Calculated properties

Q: What does DFT-HSE06 give for interstitial O near the interface of SiO$_2$ with the ±c faces of 4H-SiC (0.6 Å into the amorphous SiO2 from interface 2, the C face, (000-1), of 4H-SiC against SiO2, bonded to 1 C + 2 Si at charge +2, bonded to 2 Si at charge -2) (remark: one site in one model; a metastable level; this method missed its lab check)?
A: The E$_{opt}$(-1 → -2) above E$_V$ of 4H-SiC is 3.39 eV, the E$_{rel}$ (q: -1 → -2, after the vertical transition) is 0.68 eV, the E$_{opt}$(-2 → -1) above E$_V$ of 4H-SiC is 1.95 eV, the E$_{rel}$ (q: -2 → -1, after the vertical transition) is 0.75 eV and the mass-weighted atomic displacement on charge capture or emission, ΔQ (-1/-2) is 2.3 amu^½ Å.